Formula	Symmetry	Case	Method	Remark	Result
Pb3Ge5	No. 38	+2.25% biaxial strain in the (010) plane	r2SCAN meta-GGA	-	maximum distance from Pb to its first-shell neighbors 2.930 Å; out-of-plane strain ε_⊥ for the (010) orientation -2.225 %
Ta9Sn2Pb	No. 12	-1.2% biaxial strain in the (100) plane	DFT (PBEsol)	-	maximum distance from Pb to its first-shell neighbors 3.112 Å; out-of-plane strain ε_⊥ for the (100) orientation 1.988 %
cotunnite-type lead bromide	No. 62	-	r2SCAN meta-GGA	-	maximum distance from Pb to its first-shell neighbors 3.376 Å
lead(II) oxide (PbO)	No. 62	-2% biaxial strain in the (100) plane	r²SCAN+rVV10	doubtful	maximum distance from Pb to its first-shell neighbors 2.390 Å